Within DFT-PBEsol, a (110) film of CaZnIn4 (about 13 Å thick (on the ordered crystal's own axes), with Mg for the outermost Ca) is found to have a vacuum work function of 4.1 eV.
The (110) surface of Ti2TaZn in P4/mmm (6.8 Å film) was studied in DFT-PBEsol (remark: doubtful: the cells may differ in a second way, such as a distortion that only some of them made, so their differences needn't come from the stated change), where its vacuum work function equals 4.5 eV.
Within GAM, a (11-20) film of Al4PtCo2Ru (about 8 Å thick ({110} on the underlying cubic axes), with Si for the outermost Al) (remark: doubtful) is found to have a vacuum work function of 4.9 eV.
a (1 0 0)-oriented AgPdF4 surface in C2/m, monoclinic (3.6 Å film) was studied in DFT (r2SCAN), where its vacuum work function equals 6.4 eV.
Within DFT-PBEsol, the neutral point defect Se(Cu) in a sheet of BiCuSeTe (32-atom cell) (remark: doubtful) is found to have a vacuum work function of 4.7 eV.
A (100) film of CuAuYSi2 (about 10 Å thick, with Pd for the outermost Au) was studied in DFT (r2SCAN), where its vacuum work function equals 4.3 eV.
Within optB86b-vdW, a (1 0 1)-oriented Pd4SrSi4 surface in I4/m, tetragonal (8.0 Å film) is found to have a vacuum work function of 4.6 eV.
Within rev-vdW-DF2, a (10-10)-oriented IrZrP surface in P-62m, hexagonal (22.1 Å film) is found to have a vacuum work function of 3.5 eV.
Within HSE12s+SOC, a (110) film of Zn2AuLa3 (about 8 Å thick, with Ag for the outermost Au) is found to have a vacuum work function of 3.1 eV.
Within optPBE-vdW, a (10-10)-oriented Pd2RhY3Mg3 surface in P-62m, hexagonal (12.6 Å film) is found to have a vacuum work function of 3.3 eV.
Within DFT-PBEsol, a (1 0 0)-oriented Zn8Ir surface in I4/mmm, tetragonal (16.3 Å film) is found to have a vacuum work function of 4.1 eV.
a (0 1 0)-oriented RhMgSi2 surface in Cmcm, orthorhombic (4.5 Å film) was studied in HSE12s, where its vacuum work function equals 4.4 eV.